DFT results

At the a mean-field microkinetic model on rev-vdW-DF2 (worse than guessing on published processes) level, thermal ALD of iridium on Ir(211) from cyclopentadienylbis(ethylene)iridium(I) with consecutive O2 and H2 pulses (doses: 10 Pa for 2 s then 100 Pa for 10 s then 100 Pa for 10 s, with 5 s purges) (remark: this model missed its lab check; every site acts as a step edge in the model; the precursor already loosens a ligand as it lands; the model has no sink for the precursor's carbon, so any that stays limits growth; by-products leave only because the model's crowding weakens their binding; self-limited growth) shows a net growth per cycle (GPC) of Ir at 200 °C of 5.2 atoms/nm² and a net growth per cycle (GPC) of Ir at 300 °C of 3.6 atoms/nm².